PdRuSi2 (#11); optB88-vdW (remark: doubtful: it includes the strain energy of another functional's geometry); formation energy: -0.5 eV/atom